Crystal, Case, Theory, Remark, Result
α-cristobalite SiO₂(101) slab terminated by 2.4 Me3SiO and 2.4 OH groups per nm² of surface, "N atom (in a molecule with no bond to the surface; bonded to 2 H and C; accepting an H bond from O, donating 2 H bonds to O) of intact adsorbed aniline, coverage 0.61 × 10¹⁴ cm⁻²", HSE06 ΔSCF on r2SCAN+rVV10 geometries, "its lab check passed, but had no case like this; one of several forms of this termination", "core-level N 1s binding energy (from the vacuum level of the adsorbate-free surface, calibrated to one measured line) 403.94 eV"
a-Si₃N₄ surface at coverages of 4.3 nm⁻² for NH₂ and 4.3 nm⁻² for NH, "N atom (bonded to 2 C and Ti, and to Si of the surface) of intact adsorbed Ti(NMe2)4, coverage 0.86 × 10¹⁴ cm⁻²", HSE06 ΔSCF on r2SCAN+rVV10 geometries, "its lab check passed, but had no case like this; one small patch, and a learned potential made the glass; the surface is metastable, as it has a lower form; partly dissociated, with a bond stretched by over 18%; a bond of the surface opens", "core-level N 1s binding energy (from the vacuum level of the adsorbate-free surface, calibrated to one measured line) 403.53 eV; core-level N 1s binding-energy shift (relative to the substrate's own line) 2.46 eV"
adsorbate-free Ru (0001) facet, "N atom (bonded to 3 F, and to Ru of the surface) of intact adsorbed NF3, coverage 0.99 × 10¹⁴ cm⁻²", r2SCAN ΔSCF on r2SCAN+rVV10 geometries, "its lab check passed, but had no case like this; at best metastable, as a reacted form is lower", "core-level N 1s binding energy (from the Fermi level, calibrated to one measured line) 404.51 eV"
"hydroxylated monoclinic HfO2(-111), with 2.3 terminal OH and 2.3 bridging OH per nm²", "N atom (in C6H16HfN2; bonded to 2 C and Hf, and to Hf of the surface) of the adsorbed product of the step O-H* + O-Hf(NEtMe)3* → (O)2Hf(NEtMe)2* + HNEtMe (earlier: Hf(NEtMe)4 binds at O-H and loses NEtMe as HNEtMe), coverage 0.76 per nm²", HSE06 ΔSCF on r2SCAN+rVV10 geometries, "its lab check passed, but had no case like this; the product may have lower forms", "core-level N 1s binding energy (from the vacuum level of the adsorbate-free surface, calibrated to one measured line) 402.63 eV"